{"compound": "α-alumina", "system": "defect pair of F substituting for O and Ca substituting for Al (F_O–Ca_Al), charge +1, spin 1/2, about C1 symmetry, nucleus: Al with 6 O at 1.80 to 2.03 Å, 2.0 Å from the atom with the most spin", "method": "r²SCAN on HSE06 geometries", "quadrupole coupling eQVzz/h of ²⁷Al [MHz]": 4.87, "net spin on the atom (in its Voronoi cell) [electrons]": -0.006}